Calculated properties

## WMoTe4 (C2/m)
PET-OMat-S+D3(BJ) (machine-learned potential) results
remark: without LO-TO splitting
top zone-centre optical mode: 278 cm^-1

## CsSc3Au2Te6 (#12)
PET-OMat-S (machine-learned potential) results
remark: without LO-TO splitting
top zone-centre optical mode: 226 cm^-1

## InAl2PAs2 (#119)
PBEsol results
remark: without LO-TO splitting
top zone-centre optical mode: 397 cm^-1

## SnGe2SeTe2 (#8)
MACE-MPA-0 (machine-learned potential) results
remark: without LO-TO splitting
top zone-centre optical mode: 171 cm^-1